[v2-sregTM] V2Zn5Fe (C222), cell parameters taken from V2AlZn5: computed band gap = 0.0 eV
[r2SCAN+D3(BJ)] Li2CaMgBr6 (R3): hole mass (harmonic mean over directions) = 1.006 m_e
[r²SCAN] ScZnAlO4 (R3m) (remark: doubtful): hole mass (harmonic mean over directions) = 1.857 m_e
[HSE] CsZn2BO3Cl2 (R32): computed band gap = 5.6 eV
[r2SCAN+D3(BJ)] SrN3Cl (P21/m): computed smallest direct gap = 4.917 eV
[MS-B86bl] Ba2As (I4/mmm), ε_biax = +1.5% in the (100) plane: density of states within about 0.2 eV of the Fermi level = 0.536 states/eV per atom
[r2SCAN+SOC] BaVN3 (Cmcm): volume = 16 Å³/atom
[Stillinger-Weber (force field)] Cd5Zn3Se4Te4 (R3m): lowest optical phonon at the zone centre (negative if imaginary) = 20.91 cm⁻¹